Computed values

r²SCAN + T-matrix and Boltzmann transport run on zinc blende CSi, Se substituting for C (Se_{C}), charge +1, 1 unpaired electron, no free-carrier scattering (remark: this method missed its lab check on dopants that give free carriers; the defect's scattering is probably a little low; leaves out scattering by the defect's spin or reorientation; may not be converged in the phonon mesh; sensitive to a small gap between the defect's levels) finished: 300 K lattice thermal conductivity at a defect density of 1E17 cm-3 = 502 W/m-K, phonon thermal conductivity at 300 K and a defect density of 1 × 10¹⁸ cm⁻³ = 479 W/m-K, lattice thermal conductivity κ_l (300 K, 1e19 defects/cm³) = 388 W/m-K, lattice thermal conductivity at 300 K for a defect concentration of 1 × 10²⁰ cm⁻³ = 218 W/m-K
HSE06 (partly with r²SCAN force constants) + T-matrix and Boltzmann transport run on C in Fd-3m, vacancy on C's site, charge +2, no free-carrier scattering, 1e20 defects/cm³ (remark: the same calculation in r2SCAN missed its lab check on dopants that give free carriers; from a small supercell, whose images affect the defect strongly; a lower structure may have been missed; this charge state may not be the stable one) finished: lattice thermal conductivity at 300 K with a boundary scattering length of 20 nm = 59.2 W/m-K, lattice thermal conductivity at 300 K with a boundary scattering length of 100 nm = 147 W/m-K, lattice thermal conductivity at 300 K with a boundary scattering length of 1000 nm = 302 W/m-K
PBEsol (partly with r²SCAN force constants) + T-matrix and Boltzmann transport run on wurtzite AlN in P63mc, Br on N's site, charge +2, no free-carrier scattering, 1e20 defects/cm³, averaged over directions (remark: the same calculation in r2SCAN missed its lab check on dopants that give free carriers; the defect's scattering is probably a little low) finished: lattice thermal conductivity at 300 K with a boundary scattering length of 20 nm = 24.9 W/m-K, lattice thermal conductivity at 300 K with a boundary scattering length of 100 nm = 46.4 W/m-K, lattice thermal conductivity at 300 K with a boundary scattering length of 1000 nm = 70.7 W/m-K
HSE06 (partly with r²SCAN force constants) + T-matrix and Boltzmann transport run on zinc blende AsGa, Cl substituting for As (Cl_{As}), neutral, Cl relaxed off the site (remark: the same calculation in r2SCAN missed its lab check; rough, as an atom is too loosely held to be harmonic) finished: 300 K lattice thermal conductivity at a defect density of 1E17 cm-3 = 45.8 W/m-K, phonon thermal conductivity at 300 K and a defect density of 1 × 10¹⁸ cm⁻³ = 43.2 W/m-K, lattice thermal conductivity κ_l (300 K, 1e19 defects/cm³) = 31.9 W/m-K, lattice thermal conductivity at 300 K for a defect concentration of 1 × 10²⁰ cm⁻³ = 13.3 W/m-K, 300 K lattice thermal conductivity at a defect density of 1E21 cm-3 = 3.88 W/m-K
HSE06 (partly with r²SCAN force constants) + T-matrix and Boltzmann transport run on wurtzite GaN in P63mc, Sr on Ga's site, charge -1, no free-carrier scattering, 1e20 defects/cm³, averaged over directions (remark: the same calculation in r2SCAN missed its lab check on dopants that give free carriers; the defect's scattering is probably a little low; from a small supercell, whose images affect the defect strongly) finished: lattice thermal conductivity at 300 K with defect scattering from force-constant changes only = 106 W/m-K
r²SCAN + T-matrix and Boltzmann transport run on zinc blende GaP, Sn substituting for P (Sn_{P}), charge -1, no free-carrier scattering, 1e20 defects/cm³ (remark: this method missed its lab check on dopants that give free carriers; the defect's scattering is probably a little low) finished: lattice thermal conductivity at 300 K with defect scattering from force-constant changes only = 70.2 W/m-K
PBEsol (partly with r²SCAN force constants) + T-matrix and Boltzmann transport run on ZnInGaO4 in R3m, Sc on Ga's site, ordered model, neutral, 1e20 defects/cm³, averaged over directions (remark: the same calculation in r2SCAN missed its lab check; the real, disordered material conducts heat much less well) finished: lattice thermal conductivity at 300 K with a boundary scattering length of 20 nm = 5.36 W/m-K, lattice thermal conductivity at 300 K with a boundary scattering length of 100 nm = 9.59 W/m-K, lattice thermal conductivity at 300 K with a boundary scattering length of 1000 nm = 16.3 W/m-K
PBEsol (partly with r²SCAN force constants) + T-matrix and Boltzmann transport run on diamond cubic Si, Cu interstitial defect (Cu_{i}), charge +1, no free-carrier scattering (remark: the same calculation in r2SCAN missed its lab check on dopants that give free carriers) finished: 300 K lattice thermal conductivity at a defect density of 1E17 cm-3 = 130 W/m-K, phonon thermal conductivity at 300 K and a defect density of 1 × 10¹⁸ cm⁻³ = 125 W/m-K, lattice thermal conductivity κ_l (300 K, 1e19 defects/cm³) = 108 W/m-K, lattice thermal conductivity at 300 K for a defect concentration of 1 × 10²⁰ cm⁻³ = 66.1 W/m-K, 300 K lattice thermal conductivity at a defect density of 1E21 cm-3 = 25.5 W/m-K
HSE06 (partly with r²SCAN force constants) + T-matrix and Boltzmann transport run on α-Al2O3 in R-3c, K on Al's site, charge -2, K relaxed off the site, no free-carrier scattering, 1e20 defects/cm³ (remark: the same calculation in r2SCAN missed its lab check on dopants that give free carriers; the defect's scattering is probably a little low) finished: κ_lat perpendicular to c at 300 K = 28.0 W/m-K, lattice thermal conductivity along the c axis at 300 K = 28.7 W/m-K
PBEsol (partly with r²SCAN force constants) + T-matrix and Boltzmann transport run on alpha-Ga2O3 in R-3c, Li interstitial defect (Li_{i}), charge +1, no free-carrier scattering, 1e20 defects/cm³, averaged over directions (remark: the same calculation in r2SCAN missed its lab check on dopants that give free carriers; the defect's scattering is probably a little low) finished: LTC at 300 K with the defect modelled as massless and altering only the interatomic force constants = 14.3 W/m-K
HSE06 (partly with r²SCAN force constants) + T-matrix and Boltzmann transport run on zinc blende AlP, B substituting for Al (B_{Al}), neutral, 1e20 defects/cm³ (remark: the same calculation in r2SCAN missed its lab check) finished: lattice thermal conductivity at 300 K with defect scattering from the mass difference only = 90.8 W/m-K, lattice thermal conductivity at 300 K with defect scattering from force-constant changes only = 74.0 W/m-K
HSE06 (partly with r²SCAN force constants) + T-matrix and Boltzmann transport run on B1 MgO, Bi substituting for Mg (Bi_{Mg}), charge +1, no free-carrier scattering, 1e20 defects/cm³ (remark: the same calculation in r2SCAN missed its lab check on dopants that give free carriers) finished: lattice thermal conductivity at 300 K with defect scattering from the mass difference only = 41.7 W/m-K
PBEsol (partly with r²SCAN force constants) + T-matrix and Boltzmann transport run on cubic BAs in F-43m, Ga on B's site, neutral, 1e20 defects/cm³ (remark: the same calculation in r2SCAN missed its lab check) finished: lattice thermal conductivity at 300 K with a boundary scattering length of 20 nm = 18.7 W/m-K, lattice thermal conductivity at 300 K with a boundary scattering length of 100 nm = 51.7 W/m-K, lattice thermal conductivity at 300 K with a boundary scattering length of 1000 nm = 106 W/m-K
PBEsol (partly with r²SCAN force constants) + T-matrix and Boltzmann transport run on bixbyite In2O3, Ga substituting for In (Ga_{In}), S6-symmetric In site, charge +2, no free-carrier scattering, 1e20 defects/cm³ (remark: the same calculation in r2SCAN missed its lab check on dopants that give free carriers; rough, as an atom is too loosely held to be harmonic) finished: lattice thermal conductivity at 300 K with defect scattering from the mass difference only = 12.6 W/m-K
HSE06 (partly with r²SCAN force constants) + T-matrix and Boltzmann transport run on β-N4Si3, Hf substituting for Si (Hf_{Si}), neutral, 1e20 defects/cm³ (remark: the same calculation in r2SCAN missed its lab check; this method makes the pure crystal's conductivity far too high) finished: κ_lat perpendicular to c at 300 K = 43.4 W/m-K, lattice thermal conductivity along the c axis at 300 K = 81.7 W/m-K
r²SCAN + T-matrix and Boltzmann transport run on c-BN, C substituting for B (C_{B}), neutral, 1 unpaired electron, 1e20 defects/cm³ (remark: this method missed its lab check; leaves out scattering by the defect's spin or reorientation) finished: lattice thermal conductivity at 300 K with defect scattering from the mass difference only = 811 W/m-K, lattice thermal conductivity at 300 K with defect scattering from force-constant changes only = 589 W/m-K
HSE06 (partly with r²SCAN force constants) + T-matrix and Boltzmann transport run on zinc blende Ge0.5Si0.5 in F-43m, Ca substituting for Si (Ca_{Si}), ordered model, neutral, Ca relaxed off the site, 1e20 defects/cm³ (remark: the same calculation in r2SCAN missed its lab check; rough, as its electronic state depends on the k-points; the real, disordered material conducts heat much less well; rough, as it relaxed to another structure than r2SCAN's; that move may be an artifact of one k-point; rough, as its distortion may be an artifact of one k-point) finished: lattice thermal conductivity at 300 K with a boundary scattering length of 20 nm = 6.16 W/m-K, lattice thermal conductivity at 300 K with a boundary scattering length of 100 nm = 10.2 W/m-K, lattice thermal conductivity at 300 K with a boundary scattering length of 1000 nm = 14.4 W/m-K
HSE06 (partly with r²SCAN force constants) + T-matrix and Boltzmann transport run on zinc blende AlAs in F-43m, Si interstitial defect (Si_{i}), charge +2, no free-carrier scattering, 1e20 defects/cm³ (remark: the same calculation in r2SCAN missed its lab check on dopants that give free carriers; the defect's scattering is probably a little low) finished: lattice thermal conductivity at 300 K with a boundary scattering length of 20 nm = 6.20 W/m-K, lattice thermal conductivity at 300 K with a boundary scattering length of 100 nm = 11.6 W/m-K, lattice thermal conductivity at 300 K with a boundary scattering length of 1000 nm = 18.5 W/m-K
r²SCAN + T-matrix and Boltzmann transport run on rutile O2Sn in P4_2/mnm, Sb substituting for Sn (Sb_{Sn}), charge +1, no free-carrier scattering, 1e20 defects/cm³, averaged over directions (remark: this method missed its lab check on dopants that give free carriers; the defect's scattering is probably a little low) finished: lattice thermal conductivity at 300 K with a boundary scattering length of 20 nm = 11.7 W/m-K, lattice thermal conductivity at 300 K with a boundary scattering length of 100 nm = 22.8 W/m-K, lattice thermal conductivity at 300 K with a boundary scattering length of 1000 nm = 36.2 W/m-K